CuFeO3 (R-3, #148) by HSE06, harmonic => zero-point vibrational energy calculated with HSE06 68.8 meV/atom, HSE06 frequency of the lowest cell-doubling zone-boundary mode (imaginary modes shown as negative) 132 cm-1, highest phonon wavenumber from the HSE06 hybrid functional 663 cm-1, 1D u_rms (O, 0 K, HSE06) 0.0519 Å, average force constant of oxygen (HSE06) 204 N/m, 1D u_rms (O, 298 K, HSE06) 0.068 Å